First-principles data

Within DFT (PBEsol), ordered Sn0.0625Si0.4375Ge0.5 (space group P-4m2, #115) is found to have a θ_D^el of 413.6 K.

Within DFT (PBEsol), La2ScAlO6 (space group P4/mmm, #123) is found to have a θ_D^el of 491.9 K.

Cd4Mg2SeS5 (space group P3m1, #156) was studied in DFT (PBEsol), where its θ_D^el equals 235.1 K.

CsH2AsO4 (space group P21, #4) was studied in DFT (PBE), where its θ_D^el equals 190.8 K.